{"formula": "RbK₂CrCl₆", "sg": "P2₁/c, No. 14", "xc": "r2SCAN+U+rVV10", "average on-site plus induced spin moment μ_s per Cr [Bohr magnetons]": 3}